Calculations on a V_O–F complex near the Si(001)/HfO2 interface (6.5 Å inside the amorphous HfO2 layer from interface 1, the top (001) Si face) with r²SCAN (remark: one site in one model; not checked against measurements) yield a binding energy of F relative to a free F atom (positive if bound), charge state +1 before and after binding of 6.91 eV and a binding energy relative to an isolated F atom with the Fermi level at the Si conduction band minimum (positive = bound) of 6.91 eV.
With HSE, we obtain for a Si dangling bond (backed by two Si and one Ge, a centre of the Pb family) with added F near the interface of SiO2 on Si0.5Ge0.5(001) pseudomorphic to Si (Si0.5Ge0.5 side of interface 1, d = 0.9 Å) (remark: one site in one model; the site was built around H, so may be tight; a lower structure may be missing; the passivant doesn't stay bonded at the defect; the defect moves or rebonds away from this site; its rebonding leaves an atom further out short of a bond; not checked against measurements) a binding energy of F relative to a free F atom (positive if bound), charge state -1 before and after binding of 3.62 eV.
Calculations on a V_N–F complex near the HfO2/GaN(0001) interface (depth 1.5 Å in the GaN, Ga-polar (0001) face against HfO2, interface 1) with HSE (remark: one site in one model; the defect moves or rebonds away from this site; includes a wider rearrangement of the stack; not checked against measurements) yield a binding energy of F relative to a free F atom (positive if bound), charge state +2 before and after binding of 4.17 eV, a binding energy of F relative to a free F atom (positive if bound), charge state +1 before and after binding of 2.71 eV, an energy released on binding a free F atom when E_F lies at the top of the GaN valence band of 2.28 eV and an E_b vs. free F atom (E_F = E_v + E_g/2 in GaN, > 0 if bound) of 3.88 eV.
With r²SCAN, we obtain for the Si_2Ge≡Ge• dangling bond with added F, near the SiO2/relaxed Si0.75Ge0.25(001) interface (Si0.75Ge0.25 side of interface 1, d = 1.4 Å) (remark: one site in one model; the site was built around H, so may be tight; a lower structure may be missing; not checked against measurements) a binding energy of F relative to a free F atom (positive if bound), charge state 0 before and after binding of 4.66 eV, an energy released on binding a free F atom when E_F lies at the top of the Si0.75Ge0.25 valence band of 4.66 eV, an E_b vs. free F atom (E_F = E_v + E_g/2 in Si0.75Ge0.25, > 0 if bound) of 4.66 eV and a binding energy relative to an isolated F atom with the Fermi level at the conduction band minimum of Si0.75Ge0.25 (positive = bound) of 4.53 eV.
Calculations on a •N≡Ga3 dangling bond with an added F, near the interface of Al2O3 on GaN(0001) (depth 1.3 Å in the GaN, N-polar (000-1) face against Al2O3, interface 2) with HSE (remark: one site in one model; the site was built around H, so may be tight; a lower structure may be missing; the passivant doesn't stay bonded at the defect; the defect moves or rebonds away from this site; its depth differs with its charge; not checked against measurements) yield a binding energy relative to an isolated F atom with the Fermi level at the conduction band minimum of GaN (positive = bound) of 3.55 eV.
With r²SCAN, we obtain for F-decorated O vacancy near the interface of amorphous Al2O3 on amorphous SiO2 (1.7 angstroms inside the SiO2 (amorphous) from interface 1) (remark: one site in one model; not checked against measurements) a binding energy of F relative to a free F atom (positive if bound), charge state +1 before and after binding of 6.92 eV, a binding energy of F relative to a free F atom (positive if bound), charge state 0 before and after binding of 3.47 eV, an E_b(F) at E_F = E_V of a-Al2O3 (vs. free F atom, E_b > 0 means bound) of 4.83 eV and a detachment energy of fluorine as a free atom when the Fermi level lies at midgap of amorphous Al2O3 of 6.24 eV.